[r2SCAN+rVV10] clean W(110), reaction CHO2* → CHO* + O* at a full inhibitor layer of HCOOH (bound by HCOOH → CHO2* + ½ H2; 7.4 per nm²), 1.48 nm² surface unit cell: qB(reacting W, TS) from Bader charge analysis = 0.41 e, qB(reacting O, TS) from Bader charge analysis = -0.89 e, qB(reacting C, TS) from Bader charge analysis = 0.58 e